{"compound": "yttrium scandium aluminum oxide (YScAl₂O₆)", "space_group": "R32, #155", "method": "AM05", "remark": "doubtful: the cell and its end members may not have kept one structure", "excess enthalpy over a mechanical mixture of R3̄c YAlO₃ and R3̄c ScAlO₃ [meV per atom]": 14.15}
{"compound": "2H-elemental silicon", "system": "Ga_Si defect, dopant: Ga, 25%", "method": "PBEsol", "unit-cell edge length a [Å]": 3.798, "c-axis length [Å]": 6.699}
{"compound": "LaScSi2O7", "space_group": "C2", "method": "MACE-MPA-0 (machine-learned potential)", "B0 [GPa]": 133}
{"compound": "intermetallic Fe₂CoNi", "space_group": "P4/mmm, #123", "method": "EAM (force field)", "remark": "without LO-TO splitting", "highest-frequency Γ mode without LO–TO splitting [1/cm]": 297}
{"compound": "aluminum orthoniobate", "space_group": "Cmmm, #65", "system": "N_O defect (next to 1 Al and 2 Nb), 1 of 16 replaced", "method": "LDA", "total spin moment ms of the cell [Bohr magnetons]": 0.968, "maximum spin magnetic moment on a single atom [Bohr magnetons]": 0.357}
{"compound": "yttrium indium nitride (YInN₂)", "space_group": "P4/mmm, #123", "system": "neutral V_N defect (next to 4 In and 2 Y), 32-atom simulation cell, with respect to the elemental phases", "method": "PBEsol", "E_form [eV]": 1.31}
{"compound": "HgZnS2", "space_group": "P3m1", "system": "(11-20) surface, 7.9 Å film", "method": "RPBE", "E_vac − E_VBM [eV]": 5.83}
{"compound": "zirconium(IV) carbide", "system": "slab model of the (001) surface, approximately 12 Å thick", "method": "PBEsol", "electronic DOS in a window of about ±0.2 eV centered on the Fermi energy [states/eV per atom]": 0.170}